Computed values

| compound | symmetry | case | functional | result |
|---|---|---|---|---|
| Hg6TeSSe4 | Cm | - | Stillinger-Weber (force field) | isotropic shear modulus μ (Hill approximation) 18.67 GPa; VRH Young's modulus 50.05 GPa; highest zone-center phonon frequency of the computed cell 327.2 cm-1; alloy formation enthalpy from the Cmc21 parent compounds Hg3SSe2 and Hg3TeSe2 4.193 meV/atom; ν_VRH 0.341; longitudinal wave velocity of the polycrystalline aggregate 3.074 km/s |
| RbCrSe2 | R3m | - | PET-OMat-S (machine-learned potential) | K_0 42 GPa |
| FeVO4 | I-4m2 | Cl substituting for O, 1 in 16 | DFT-PBEsol | cell length a 5.795 Å; unit-cell parameter c 8.133 Å; average distance from the dopant site to its 2 nearest neighbors 2.306 Å |
| FrK2F3 | P-3m1 | - | PET-MAD-S 1.6 (machine-learned potential) | c44 16.30 GPa; ν_VRH 0.309 |